Simulation summary

Calculations on NdMn<sub>6</sub>GaSn<sub>5</sub> intermetallic (space group P-6m2) with r²SCAN yield a density of 7.47 g/cm³, an energy above competing phases of 33 meV/atom and a states at Fermi level of 0.59 per eV per atom.